## ordered Ba0.75Sr0.25Cl2 (space group #221)
HSE06 hybrid DFT results
remark: doubtful: it includes the strain energy of another functional's geometry
energy of mixing from SrCl2 and BaCl2 in the Fm-3m structure: 5.501 meV/atom

## Sr2AuGa3 (space group P-6m2)
DFT (PBEsol) results
resistivity times mean free path, ρλ (along c): 13.47 10⁻¹⁶ Ω m²

## Ti3NbPd2 (space group #123)
PET-OMat-S (machine-learned potential) results
shear modulus (Hill average): 37.16 GPa
Young's modulus (Hill average): 102.6 GPa
elastic constant C11: 171.1 GPa
elastic constant C12: 149.7 GPa
elastic constant C13: 111.7 GPa
elastic constant C33: 206.0 GPa

## Ti4RhPd (space group P4/mmm)
r2SCAN meta-GGA results
volume: 16 Å³/atom

## WTlOBr4 (space group #12), -0.8% biaxial strain in the (100) plane
rVV10 results
lowest optical phonon at the zone centre (negative if imaginary): 35.91 cm⁻¹

## MgSc2SeS2Te (space group #1)
TASK results
remark: doubtful
hole mass (harmonic mean over directions): 2.442 m_e

## GaAlP2 (space group R3m), -0.75% biaxial strain in the (0001) plane
N12 results
lowest optical phonon at the zone centre (negative if imaginary): 85.77 cm⁻¹

## ordered Mg0.5Hg0.5Te (space group #8)
SevenNet-0 (machine-learned potential) results
shear modulus (Hill average): 11.06 GPa
Young's modulus (Hill average): 30.04 GPa
highest zone-centre vibration of the computed cell: 243.6 cm⁻¹
Poisson's ratio (Hill average): 0.359
longitudinal speed of sound in a polycrystal: 2.998 km/s
transverse speed of sound in a polycrystal: 1.408 km/s